Crystal & Space group & Theory & Result \\
\hline
ZrTaP & Pnma & DFT (r2SCAN) & bulk elastic modulus 190 GPa \\
Ca3OTe2 & C2/c & r2SCAN+rVV10 shifted to the HSE06 gap & direct-transition absorption onset at α = 1 × 10⁴ cm⁻¹ 3.42 eV; calculated absorption threshold measured from the band-gap energy 0.22 eV; direct-transition absorption onset at α = 10 × 10⁴ cm⁻¹ 3.89 eV; α$_{direct}$ at λ = 589 nm 0.00 per μm; maximum theoretical PV efficiency for a 0.5-micrometer-thick absorber (direct absorption only) 1.6 % \\
Sc$_2$MgCo$_5$B$_2$ & P4/mbm & DFT (r2SCAN) & 3d orbital population per Sc atom (occupied states) 1.9; E$_F$-referenced center of mass of the occupied Sc 3d partial DOS -2.11 eV; 3d orbital population per Co atom (occupied states) 7.9; E$_F$-referenced center of mass of the occupied Co 3d partial DOS -1.70 eV; 2p orbital population per B atom (occupied states) 2.8; E$_F$-referenced center of mass of the occupied B 2p partial DOS -3.86 eV \\
CaLa2YAs4 & P2/m & r2SCAN+rVV10 & orbital-resolved DOS at E$_F$ for Ca 3d (eV⁻¹ per Ca atom) 0.31; orbital-resolved DOS at E$_F$ for La 5d (eV⁻¹ per La atom) 0.20; orbital-resolved DOS at E$_F$ for La 4f (eV⁻¹ per La atom) 0.12; orbital-resolved DOS at E$_F$ for Y 4d (eV⁻¹ per Y atom) 0.18; orbital-resolved DOS at E$_F$ for As 4s (eV⁻¹ per As atom) 0.003; orbital-resolved DOS at E$_F$ for As 4p (eV⁻¹ per As atom) 0.90 \\